DFT results

According to r²SCAN+rVV10, the etch step (*Ge)(*Si)SiF2 + F2(g) → (*Si)SiF3 + *GeF (F2 breaking the Si-Ge back bond; once the site has reacted with 1 F2; Ge in place of one of the site's Si neighbours) on (2×1) Si(100) with F on every dimer atom, one each (cell area 1.18 nm²) (remark: a ligand bridges two atoms, which the equation doesn't show) has a product-state length of the new Si-F bond of 1.62 Å and a product-state length of the new Ge-F bond of 1.89 Å. At the r²SCAN+rVV10 level, the etch step (*O)3Si(OH) + HF(g) → (*O)2SiF(OH) + *OH (HF breaking the Si-O back bond) on a-SiO2 with a free-OH surface coverage of 1.4 groups/nm² (Si center with Si-O distances of 1.62, 1.63, 1.65 and 1.66 Å before reaction, 1.66 Å bond cleaved, 1.45 nm² simulation cell) (remark: one patch of a glass that a learned potential made; one site of one small amorphous model; the surface is metastable, as it has a lower form) shows a final-state length of the newly formed Si–F bond of 1.60 Å and a final-state length of the newly formed O–H bond of 0.96 Å.